Computed values

Task: estimate the r²SCAN+rVV10 result for initially bare α-Al2O3(1-102), after adsorbing 8.2 HF per nm² (1.22 nm² cell) (remark: from a provisional projection).
Answer: mean ICOHP of the intact back bonds to O before the modification (surface Al bonded to 1 F of the added atoms) -5.00 eV and mean ICOHP of the intact back bonds to O after the modification (surface Al bonded to 1 F of the added atoms) -4.22 eV